DFT results

| Crystal | Space group | Case | Functional | Remark | Result |
|---|---|---|---|---|---|
| N<sub>2</sub>O | Pnma, #62 | at 2 GPa | HSE06+D3 | without LO-TO splitting | highest zone-center phonon 2513 cm⁻¹ |
| FeAl | Pm-3m | - | rSCAN | - | magnetic moment 0.40 μB per atom |
| La<sub>3</sub>YTe<sub>4</sub>F<sub>4</sub> | P2/m, #10 | - | LDA | doubtful: it includes the strain energy of another functional's geometry | energy of mixing from LaTeF and YTeF in the R-3m structure 47.79 meV/atom |
| Cs2RbMg3H9 | R-3m | - | LDA | doubtful: it includes the strain energy of another functional's geometry | formation energy -0.47 eV per atom |